DFT results

Q: What does optB88-vdW//r²SCAN+rVV10 give for the reaction HfCpCl3 → C5H4Cl3Hf* + H* (by C-H scission; HfCpCl3 = trichloro(cyclopentadienyl)hafnium) on bare Ru(0001) (1.01 nm² cell) (remark: not checked against measurements)?
A: The adsorbed-product state energy with respect to the isolated reactants (with annealing of the surface) is -2.27 eV.

Q: What does optB88-vdW//rev-vdW-DF2 give for the Langmuir–Hinshelwood reaction O* + H$_2$O* → 2 OH* on Mo(110) (remark: not checked against measurements)?
A: The ΔE$_{rxn}$ (species adsorbed separately) is -0.34 eV.